MgNi4O8 (space group R3m, No. 160), double counting: following, bands: r2scan, kelvin: 600, wavelength: 633 / r²SCAN+DMFT at 600 K with no U on the anions (remark: as a metal, which may be false) / paramagnetic band gap in the DMFT optical calculation 0.0 eV / reflectivity at 633 nm (DMFT) 34 % / absorption coefficient at a wavelength of 633 nm from dynamical mean-field theory 17.6 per μm / conductivity spectral weight from 0 to 0.5 eV in DMFT, normalised to its band-theory value 29 % / DMFT solar absorptance of a flat metal surface 70 % / T_vis of a 10 nm metal film from DMFT 41 %